Simulation summary

* Hf4CN3 (space group C2/m): PET-OMat-S (machine-learned potential) bulk modulus 250 GPa
* MoSSe, free-standing 2D crystal, 2L, parallel, top-layer S over bottom-layer Mo: HSE06 (remark: doubtful) ionization potential 4.90 eV
* ordered Hf0.5Zr0.5VRe (space group Imm2), m/n superlattice, m = 1, n = 1: PBEsol mean distance from Zr to its 16 nearest neighbours 3.070 Å
* ZrScRu6C2 (space group P4/mmm), m/n superlattice, m = 2, n = 2: PBE formation energy -0.34 eV/atom
* Cu4O2SeS (space group P2_1), m/n superlattice, m = 2, n = 2: MACE-MPA-0 (machine-learned potential) (remark: doubtful) volume 14.6 Å³/atom
* Lu2PBi (space group R-3m): revPBE calculated band gap 0.00 eV
* CdCl2, free-standing 2D crystal, 2L, parallel orientation, Cl eclipsing Cl: r2SCAN ionization potential 8.34 eV
* W2VCrN4 (space group P2/m), 1 + 1 superlattice: PBE mean distance from V to its 6 nearest neighbours 2.119 Å, mean distance from Cr to its 6 nearest neighbours 2.107 Å